- GeSi$_5$ (space group No. 44), (010) surface, 11.6 Å slab, dangling bonds saturated with H: DFT-PBE calculated E$_g$ (direct) 1.019 eV
- Si2GeN4 (space group P21/m), neutral Si vacancy (site 2 of 2), 28-atom cell: DFT-r2SCAN mean radial displacement of the defect's first coordination shell (positive outward) 0.092 angstrom, largest displacement magnitude among host-lattice atoms 0.284 angstrom
- Zn3Ta2O8 (space group C2/c), neutral Ta-on-Zn antisite (site 1 of 2), 26-atom cell: DFT-PBEsol mean radial displacement of the defect's first coordination shell (positive outward) -0.062 angstrom, largest displacement magnitude among host-lattice atoms 0.297 angstrom
- matlockite-type BaFCl, S$_{\mathrm{Cl}}$ center, 1 of 8 replaced: DFT-PBEsol a-axis length 4.366 angstrom, c-axis lattice parameter 7.231 angstrom, average distance from the dopant site to its 9 nearest neighbors 3.264 angstrom, atomic volume change ΔΩ/Ω$_0$ 0.467 %
- PbHfS3 (space group Pnma), (010) surface, 7.6 Å film: DFT-PBE surface energy 0.40 J m-2
- Lu2GaAlO6 (space group C2/m): SevenNet-0 (machine-learned potential) mean atomic volume 11.2 Å³/atom
- ordered Si$_{0.5}$Ge$_{0.5}$ (space group No. 15): HSE06@PBE calculated widest gap in the density of states around E$_F$ 1.095 eV, calculated electronic gap between occupied and empty levels 1.095 eV; vs experimental value: Si0.5Ge0.5 (alloy, amorphous): optical gap = 1.45 eV (film, hydrogenated a-Si,Ge:H, about 50 at.% Ge, glow discharge, Tauc plot)
- Mo3ReS8 (molybdenum rhenium sulfide) (space group #44), neutral Re-on-Mo antisite defect (site 1 of 2), 24-atom simulation cell, with respect to the elemental phases: PBE+D3(BJ) formation energy 1.71 eV
- Fe2CoNi (space group I-4m2), (100) surface, 5.3 Å film: DFT-PBE average distance from each atom to its closest neighbor 2.453 angstrom, extent of the slab's atomic coordinates along the surface normal 3.620 angstrom, minimum nearest-neighbour distance 2.425 angstrom
- MgLuLi$_2$ intermetallic (space group No. 225), (110) surface, 10.0-Å-thick slab: WC DOS near E$_F$ (about ±0.2 eV) 0.954 states/eV per atom
- SnSi$_2$O$_6$ (space group No. 5), Sb$_{\mathrm{Sn}}$ center, 1 of 4 replaced: DFT-PBEsol total spin magnetic moment of the cell 1 μ_B, maximum site-projected spin moment 0.220 μ_B
- Hf$_5$C$_4$N (space group No. 166), O$_{\mathrm{i}}^{0}$ center, calculated in a cell of 30 atoms: DFT (LDA) DOS near E$_F$ (about ±0.4 eV) 0.169 states/eV per atom